Computed values

Formula; Symmetry; Case; Functional; Enthalpy of formation [eV per atom]
monoclinic ordered In0.25Ga1.75Se5; Cm; -; rev-vdW-DF2; -0.37
orthorhombic MnCo2Sn3; Cmmm; -; r2SCAN; -0.01
cubic ordered Mg0.25Cd0.75Pd3; Im-3m; -; r2SCAN; -0.32
α-Ga4GeO8; C2/m; -; r2SCAN+rVV10; -2.08
tetragonal Al2GeS; I-42d; -; rev-vdW-DF2; -0.48
orthorhombic CeZr6O14; Pmm2; -; r2SCAN+rVV10; -3.76
RbNdTe4; P4/nbm; -; r2SCAN+rVV10; -1.15
rhombohedral Al28C21F; R3; no spin; r2SCAN; -0.24